DFT results

According to HSE06, trigonal O9Sr3Ti2Y (P-3m1, #164) has a calculated band gap of 0.00 eV.
At the HSE06 level, C24H16Cu2FeI4N8 (P-1) shows a calculated least direct gap of 3.15 eV, a calculated band gap with spin-orbit coupling of 3.12 eV and a calculated least direct gap with spin-orbit coupling of 3.14 eV.